rVV10 run on trigonal ZrGeS3Te in P3m1, trigonal, cell parameters taken from ZrSnS3Te finished: density of states within about 0.2 eV of the Fermi level = 0.214 states/eV per atom
LDA run on monoclinic ordered CdS0.25Se0.75 in Pm, monoclinic, under biaxial strain of -0.8% in the (001) plane finished: volume = 26 Å³/atom
GGA-PBEsol run on monoclinic Mg2ScNbO6 in C2/m, monoclinic finished: volume = 11 Å³/atom
GGA-PBEsol run on tetragonal Sr2ScO4 in I4/mmm, tetragonal finished: formation energy = -2.8 eV/atom
rev-vdW-DF2 run on Hf3Rh2Pt in P4/mmm finished: volume = 17 Å³/atom
r²SCAN run on tetragonal Ni3Zn in P4/mmm, tetragonal finished: density = 9.062 g/cm³, mean distance to the nearest neighbour = 2.464 Å, lattice constant a = 2.535 Å, lattice constant c = 6.888 Å, mean distance from the Ni site to its 12 nearest neighbours = 2.492 Å
GGA-PBEsol run on cubic NiPd3Si8 in Pm-3m, cubic finished: volume = 15 Å³/atom
HSE run on cubic CaZrO3 in Pm-3m, cubic, cell parameters taken from CaGeO3 finished: mean distance to the nearest neighbour = 2.020 Å, mean distance from the Zr site to its 6 nearest neighbours = 1.865 Å